Simulation summary

## BaDyFe4O7 [P21]
r²SCAN+U results
shortest Fe–O bond length: 1.88 Å
shortest Dy–O bond length: 2.24 Å
shortest Ba–O bond length: 2.71 Å

## IrCuZn2 [P4/mmm]
r2SCAN results
lightness in the CIE L*a*b* color space: 74
a* (CIELAB colour): 0.00
yellowness (b*): -2
metric chroma C*<sub>ab</sub>: 2

## CsTl2CuBr5 [I4/mcm]
r²SCAN+rVV10 results
net magnetization: 0.00 μB per atom

## KInSnCl4 [I4mm]
r²SCAN + spin-orbit coupling results
VB spin splitting: 0.00 meV
spin-orbit-induced spin splitting in the conduction band: 16 meV
spin-splitting strength α in the conduction band: 0.47 eV Å